Simulation summary

LDA gives the (100) surface of Si2 Ti1 Zr1 [Pmn21] (5.6 Å film) an E_vac − EF of 3.87 eV.
PBEsol gives the (10-10) surface of NiAs-type PtSn [P63/mmc] (14.3 Å film) an E_vac − EF of 4.37 eV.
PBE predicts that a (001) surface slab of C1 Hf1 (about 12 Å thick, with Nb for the outermost Hf) has an E_vac − EF of 3.66 eV.
MS2 predicts that a (001) surface slab of Al4 Ga1 (about 12 Å thick ({311} on the underlying cubic axes)) has an E_vac − EF of 4.11 eV.